Simulation summary

We ran a mean-field microkinetic model on rev-vdW-DF2 (worse than guessing on published processes) on thermal ALD of CoSi films on a (100)-oriented, Co/Si-terminated CoSi substrate by successive exposures to Co(1,4-diisopropyl-1,4-diazabutadiene)2, SiCl₄ and H₂ (doses: 10 Pa for 2 s then 100 Pa for 10 s then 100 Pa for 10 s, with 5 s purges, iPr-dad: 1,4-diisopropyl-1,4-diazabutadiene) (remark: this model missed its lab check; growth from the precursor alone may be false; the model has no sink for the precursor's carbon, so any that stays limits growth; self-limited growth, with solid C favoured) and found that its net growth per cycle of cobalt at a deposition temperature of 200 °C is 1.1 atoms/nm² and its net growth per cycle of silicon at a deposition temperature of 200 °C is 0.74 atoms/nm².
When thermal ALD of CoSi2 on Si-terminated CoSi2(111) from Co(iPr-amd)2, then SiHCl3, then H2 (doses: 10 Pa for 2 s then 100 Pa for 10 s then 100 Pa for 10 s, with 5 s purges, iPr-amd: N,N'-diisopropylacetamidinate) is calculated with a mean-field microkinetic model on RPBE//rev-vdW-DF2 (worse than guessing on published processes) (remark: this model missed its lab check; growth from the precursor alone may be false; the precursor already loosens a ligand as it lands; the model has no sink for the precursor's carbon, so any that stays limits growth; the precursor may be bound too weakly, as this method favours another spin; saturation is unsure, as dense layers rebuild the surface; no growth of CoSi2; that may be false, as this functional puts deposition too far uphill), the net growth per cycle of cobalt at a deposition temperature of 400 °C is 0.00 atoms/nm² and the net growth per cycle of silicon at a deposition temperature of 400 °C is 0.00 atoms/nm².